Simulation summary

## FeMn₃Ti₂ (space group P6₃/mmc)
r2SCAN results
average Ti Bader charge: 1.26 e
average Mn Bader charge: -0.55 e
average Fe Bader charge: -0.88 e

## B₅Be₆Ca₃FO₁₆ (space group P6₃/m)
r2SCAN results
K0: 154 GPa